{"compound": "ZnSnS3", "space_group": "R-3", "method": "r2SCAN+D3(BJ)", "calculated minimum direct energy gap [eV]": 1.845}
{"compound": "TiTcNiAl", "space_group": "F4̄3m, no. 216", "method": "r2SCAN", "V/N [Å³/atom]": 13.4}
{"compound": "Ni₅MgAs", "space_group": "P4/mmm, no. 123", "method": "r2SCAN", "unit-cell edge length a [Å]": 3.634, "unit-cell edge length c [Å]": 6.520, "ρ [g cm⁻³]": 7.573, "average nearest-neighbour interatomic distance [Å]": 2.387}
{"compound": "ZrSn₂S₄Se₂", "space_group": "C2/m, no. 12", "system": "+3% biaxial (001) strain at constant perpendicular cell length", "method": "PET-MAD-S 1.6+D3(BJ) (machine-learned potential)", "strain energy [meV/atom]": 18.83, "direction-averaged in-plane stress σip (positive for tension) [GPa]": 3.976}